Calculated properties

formula  method  ΔE (vs. P3221 phase) [meV atom⁻¹]
rutile-type SiO₂  BKS (force field)  -50.71